DFT results

When double perovskite Cs2NaMoCl6 (Fm-3m, cubic) is calculated with HSE06, the net magnetic moment is 0.00 μB/atom.

We ran r2SCAN on trigonal Zr2TiC3 (P-3m1, trigonal) and found that its net magnetic moment is 0.00 μB/atom.

When Sc10Ge3As3 (P-62m) is calculated with r2SCAN, the net magnetic moment is 0.00 μB/atom.

We ran HSEsol on GaAl3Sb4 (P-43m) and found that its net magnetic moment is 0.00 μB/atom.